Simulation summary

Compound, System, Functional, Remark, d_min(Al–Ru) [Å], Maximum bond distance r_max(Al–Ru) [Å], Al-Al bond length (min) [Å], Largest bond length d(Al–Al) [Å], Length of the Al-C bond to the adsorbed species [Å]
pristine RuAl (110) facet, "surface Al atom (bonded to 6 Ru and 3 Al, and to 2 C of the adsorbate; 0.3 Å below the adsorbate-free surface's top heavy atom) beside intact adsorbed NiCp2, at a coverage of 1.00/nm²", r²SCAN+rVV10, "partly dissociated, with a bond stretched by over 18%", 2.37, 2.59, 2.75, 2.99, 2.09